Computed values

## TaB2 (10-11) (P6/mmm)/RuAl2 (111) (Fddd) interface
r2SCAN+rVV10 results
minimum distance across the interface d_min: 2.12 Å
interface dipole: 0.190 eV

## Cu (100) (Fm-3m)/InPO4 (010) (Cmcm) interface
r2SCAN+rVV10 results
minimum distance across the interface d_min: 1.98 Å
interface dipole: -2.42 eV

## TaRu (101) (P4/mmm)/MgO (100) (Fm-3m) interface
r2SCAN+rVV10 results
minimum distance across the interface d_min: 2.25 Å
interface dipole: 2.73 eV

## Nb3B4 (001) (Immm)/Cr2O3 (01-12) (R-3c) interface
r2SCAN+rVV10 results
minimum distance across the interface d_min: 2.18 Å
interface dipole: 0.107 eV